{"formula": "a-HfO2 (F coverage: 6.7 nm⁻²)", "case": "reaction Ru(tmm)(CO)3 → Ru(tmm)(CO)2* + CO (Ru(tmm)(CO)3 = tricarbonyl(trimethylenemethane)ruthenium) at a full inhibitor layer of aniline (bound by aniline → aniline*; 3.3 per nm²), less one molecule per cell,, 1.19 nm² cell", "xc": "r²SCAN+rVV10", "remark": "one patch of a glass that a learned potential made; the slab has a lower form", "d(Ru–F) of the reacting pair at the TS [Å]": 2.83, "d(Ru–C) of the reacting pair at the TS [Å]": 2.85}